First-principles data

Q: What does r2SCAN meta-GGA give for EuV₂Os₄Si₂ (space group I4/mmm, No. 139)?
A: The heat of formation is -0.5 eV atom⁻¹.

Q: What does r2SCAN meta-GGA give for CrBe3 (space group P63/mmc)?
A: The K_0 is 125 GPa.

Q: What does r2SCAN meta-GGA give for Pu3PbB (space group Pm-3m)?
A: The maximum local magnetic moment is 4.48 μ_B, the magnetization is 1.47 T, the magnitude of the spin polarisation P at the Fermi energy is 62 % and the E(lowest non-FM order) − E(FM) is 15 meV per magnetic atom.

Task: estimate the r2SCAN meta-GGA result for Fe₂Co₂Zn (space group R-3m, No. 166).
Answer: density ρ 8.38 g/cm³, crystal binding energy relative to isolated atoms 4.13 eV atom⁻¹ and DOS at E_F 0.501 per eV per atom

Q: What does r2SCAN meta-GGA give for SrAuGe₃ (space group I4mm, No. 107)?
A: The net spin moment is 0.0 μB/atom.

Q: What does r2SCAN meta-GGA give for K₂MnTiSe₄ (space group I-42m, No. 121)?
A: The net spin moment is 0.0 μB/atom.

Task: estimate the r2SCAN+U result for perovskite MnTiO₃.
Answer: density ρ 4.83 g/cm³ and energy above the lowest-energy combination of other phases 51 meV/atom
Measurements on MnTiO3 (pyrophanite, R-3) find a density of 4.54 g/cm³.

Task: estimate the r2SCANh result for PbCdMo₂O₈ (space group I-4, No. 82).
Answer: V/N 14 Å³/atom